First-principles data

We ran PBE0-D3(BJ)//ωB97X-D3(BJ) on S⁻ formation from gaseous OsS3 by electron-induced ion-pair dissociation, leaving OsS2⁺ (remark: not checked against measurements) and found that its thermochemical threshold at 0 K is 11.45 eV.

We ran CCSD(T)//ωB97X-D3(BJ) on the gas-phase dissociative electron attachment e⁻ + MoO(OEt) → MoO⁻ + OEt (remark: not checked against measurements; some of this molecule's thresholds have a large triples correction; a ground state's spin is unsure; a structure keeps a stray imaginary mode) and found that its thermochemical threshold at 0 K is 3.40 eV.

When the gas-phase dissociative electron attachment e⁻ + nPrCHO → CH2CHO + C2H5⁻ (parent molecule: butanal) is calculated with r2SCAN-D4//ωB97X-D3(BJ) (remark: not checked against measurements), the thermochemical threshold at 0 K is 3.50 eV.

We ran r2SCAN-D4//ωB97X-D3(BJ) on the gas-phase dissociative electron attachment e⁻ + MeN=CH2 → CH3NCH⁻ + H (parent molecule: N-methylmethanimine) (remark: not checked against measurements) and found that its thermochemical threshold at 0 K is 3.54 eV.